Calculated properties

| crystal | space group | method | mass-specific isochoric heat capacity at 298 K [kJ/(kg K)] |
|---|---|---|---|
| AgScV2O7 | C2, monoclinic | r2SCAN | 0.561 |
| CsFe2S3 | Cmcm, orthorhombic | r2SCAN+rVV10 | 0.398 |